DFT results

an isolated pair of neutral Cd and Ta atoms, lowest electronic state found, spin-unrestricted; scalar-relativistic ωB97M-V (remark: unlike r2SCAN's); number of excess majority-spin electrons at a distance of 0.4 Å 3; number of excess majority-spin electrons at a distance of 0.9 Å 3; number of excess majority-spin electrons at a distance of 2 Å 3; number of excess majority-spin electrons at a distance of 2.2 Å 3; number of excess majority-spin electrons at a distance of 2.4 Å 3; number of excess majority-spin electrons at a distance of 2.6 Å 3
an isolated pair of neutral Sn and Xe atoms, lowest electronic state found, spin-unrestricted; scalar-relativistic r²SCAN (remark: spin-contaminated, so the true ground state's may differ); number of excess majority-spin electrons at a distance of 0.6 Å 2; number of excess majority-spin electrons at a distance of 0.8 Å 2
free pair of neutral silicon and technetium atoms, unrestricted formalism, lowest electronic state obtained; scalar-relativistic MP2 (remark: unlike r2SCAN's); number of excess majority-spin electrons at a distance of 1.8 Å 1; number of excess majority-spin electrons at a distance of 2 Å 1
free pair of neutral helium and strontium atoms, unrestricted formalism, lowest electronic state obtained; scalar-relativistic CCSD(T) (remark: unlike r2SCAN's); number of excess majority-spin electrons at a distance of 0.5 Å 0.00
an isolated pair of neutral Ru and Rh atoms, lowest electronic state found, spin-unrestricted; scalar-relativistic CCSD(T) (remark: less sure, as one determinant describes the pair poorly; unlike r2SCAN's); number of excess majority-spin electrons at a distance of 1.8 Å 1
free pair of neutral helium and ruthenium atoms, unrestricted formalism, lowest electronic state obtained; scalar-relativistic r²SCAN; number of excess majority-spin electrons at a distance of 2.4 Å 4; number of excess majority-spin electrons at a distance of 2.6 Å 4; number of excess majority-spin electrons at a distance of 2.8 Å 4; number of excess majority-spin electrons at a distance of 3 Å 4
free pair of neutral yttrium and rhodium atoms, unrestricted formalism, lowest electronic state obtained; scalar-relativistic CCSD(T) (remark: unlike r2SCAN's); number of excess majority-spin electrons at a distance of 0.5 Å 0.00; number of excess majority-spin electrons at a distance of 0.7 Å 0.00
free pair of neutral arsenic and yttrium atoms, unrestricted formalism, lowest electronic state obtained; scalar-relativistic CCSD(T) (remark: unlike r2SCAN's); number of excess majority-spin electrons at a distance of 1.3 Å 0.00
free pair of neutral lithium and silicon atoms, unrestricted formalism, lowest electronic state obtained; scalar-relativistic ωB97M-V (remark: unlike r2SCAN's); number of excess majority-spin electrons at a distance of 1.4 Å 1
an isolated pair of neutral Nb and Hf atoms, lowest electronic state found, spin-unrestricted; scalar-relativistic MP2 (remark: less sure, as one determinant describes the pair poorly; unlike r2SCAN's); number of excess majority-spin electrons at a distance of 1.8 Å 3
an isolated pair of neutral Ar and W atoms, lowest electronic state found, spin-unrestricted; scalar-relativistic LDA (remark: unlike r2SCAN's); number of excess majority-spin electrons at a distance of 1.2 Å 0.00; number of excess majority-spin electrons at a distance of 2.2 Å 4
free pair of neutral beryllium and calcium atoms, unrestricted formalism, lowest electronic state obtained; scalar-relativistic ωB97M-V (remark: unlike r2SCAN's); number of excess majority-spin electrons at a distance of 0.125 Å 2; number of excess majority-spin electrons at a distance of 0.3 Å 0.00; number of excess majority-spin electrons at a distance of 2.4 Å 0.00; number of excess majority-spin electrons at a distance of 2.6 Å 0.00
free pair of neutral sulfur and platinum atoms, unrestricted formalism, lowest electronic state obtained; scalar-relativistic r²SCAN; number of excess majority-spin electrons at a distance of 1.3 Å 2; number of excess majority-spin electrons at a distance of 1.4 Å 2; number of excess majority-spin electrons at a distance of 1.5 Å 2; number of excess majority-spin electrons at a distance of 1.6 Å 2; number of excess majority-spin electrons at a distance of 1.8 Å 2; number of excess majority-spin electrons at a distance of 2 Å 2
free pair of neutral nitrogen and scandium atoms, unrestricted formalism, lowest electronic state obtained; scalar-relativistic PBE0 (remark: unlike r2SCAN's); number of excess majority-spin electrons at a distance of 0.4 Å 2; number of excess majority-spin electrons at a distance of 0.45 Å 2
free pair of neutral carbon and scandium atoms, unrestricted formalism, lowest electronic state obtained; scalar-relativistic r²SCAN; number of excess majority-spin electrons at a distance of 0.1 Å 3; number of excess majority-spin electrons at a distance of 0.125 Å 3; number of excess majority-spin electrons at a distance of 0.2 Å 3; number of excess majority-spin electrons at a distance of 0.25 Å 1; number of excess majority-spin electrons at a distance of 0.3 Å 1; number of excess majority-spin electrons at a distance of 0.35 Å 1
an isolated pair of neutral Sc and Ga atoms, lowest electronic state found, spin-unrestricted; scalar-relativistic ωB97M-V (remark: unlike r2SCAN's); number of excess majority-spin electrons at a distance of 0.25 Å 2; number of excess majority-spin electrons at a distance of 2.2 Å 2
free pair of neutral chlorine and cesium atoms, unrestricted formalism, lowest electronic state obtained; scalar-relativistic r²SCAN; number of excess majority-spin electrons at a distance of 0.7 Å 2; number of excess majority-spin electrons at a distance of 0.8 Å 2; number of excess majority-spin electrons at a distance of 0.9 Å 2; number of excess majority-spin electrons at a distance of 1 Å 2; number of excess majority-spin electrons at a distance of 1.1 Å 2; number of excess majority-spin electrons at a distance of 1.2 Å 2
free pair of neutral vanadium and bismuth atoms, unrestricted formalism, lowest electronic state obtained; scalar-relativistic r²SCAN (remark: spin-contaminated, so the true ground state's may differ); number of excess majority-spin electrons at a distance of 0.5 Å 0.00; number of excess majority-spin electrons at a distance of 2 Å 2; number of excess majority-spin electrons at a distance of 2.2 Å 2; number of excess majority-spin electrons at a distance of 2.4 Å 2
free pair of neutral potassium and molybdenum atoms, unrestricted formalism, lowest electronic state obtained; scalar-relativistic r²SCAN (remark: spin-contaminated, so the true ground state's may differ); number of excess majority-spin electrons at a distance of 2.6 Å 5; number of excess majority-spin electrons at a distance of 2.8 Å 5; number of excess majority-spin electrons at a distance of 3 Å 5
an isolated pair of neutral Ne atoms, lowest electronic state found, spin-unrestricted; scalar-relativistic r²SCAN; number of excess majority-spin electrons at a distance of 1.5 Å 0.00; number of excess majority-spin electrons at a distance of 1.6 Å 0.00; number of excess majority-spin electrons at a distance of 1.8 Å 0.00; number of excess majority-spin electrons at a distance of 2 Å 0.00; number of excess majority-spin electrons at a distance of 2.2 Å 0.00; number of excess majority-spin electrons at a distance of 2.4 Å 0.00
free pair of neutral carbon and hafnium atoms, unrestricted formalism, lowest electronic state obtained; scalar-relativistic r²SCAN; number of excess majority-spin electrons at a distance of 1.6 Å 2
an isolated pair of neutral Mg and Ir atoms, lowest electronic state found, spin-unrestricted; scalar-relativistic r²SCAN (remark: spin-contaminated, so the true ground state's may differ); number of excess majority-spin electrons at a distance of 0.7 Å 1; number of excess majority-spin electrons at a distance of 0.8 Å 1; number of excess majority-spin electrons at a distance of 2 Å 1
free pair of neutral cobalt and zirconium atoms, unrestricted formalism, lowest electronic state obtained; scalar-relativistic r²SCAN; number of excess majority-spin electrons at a distance of 0.6 Å 3; number of excess majority-spin electrons at a distance of 0.7 Å 1; number of excess majority-spin electrons at a distance of 0.8 Å 1; number of excess majority-spin electrons at a distance of 0.9 Å 1; number of excess majority-spin electrons at a distance of 1 Å 1; number of excess majority-spin electrons at a distance of 1.4 Å 1
free pair of neutral nickel and silver atoms, unrestricted formalism, lowest electronic state obtained; scalar-relativistic r²SCAN; number of excess majority-spin electrons at a distance of 0.7 Å 1; number of excess majority-spin electrons at a distance of 0.8 Å 1; number of excess majority-spin electrons at a distance of 0.9 Å 1; number of excess majority-spin electrons at a distance of 1 Å 1; number of excess majority-spin electrons at a distance of 1.1 Å 1; number of excess majority-spin electrons at a distance of 1.2 Å 1